Simulation summary

Q: What does r2SCAN give for a Ga atom (bonded to 4 O; 2.69 Å from the defect) at an O vacancy holding two H (charge +2; as one H on metal and a hydroxyl; the missing O was bonded to 3 Ga; nearest metals Ga at 1.6 Å, Ga at 2.0 Å, Ga at 2.7 Å, Ga at 3.4 Å and Ga at 3.4 Å) in gallium zinc oxide (amorphous, 2 Ga per 1 Zn) (remark: such values missed their lab check; a learned potential made the glass; includes a lasting rearrangement of the glass)?
A: The ⁷¹Ga quadrupole coupling constant (C_Q) is -9.3 MHz and the quadrupolar asymmetry is 0.83.

Task: estimate the r²SCAN with semicore states result for a Ga atom (bonded to 4 O at 1.81 to 1.90 Å) (the higher in coupling of 2 such) in amorphous In-Ga-Zn oxide (In:Ga:Zn = 2:3:1) (defect-free, quenched sample 2) (remark: such values missed their lab check; a learned potential made the glass).
Answer: ⁷¹Ga quadrupole coupling constant (C_Q) 21.4 MHz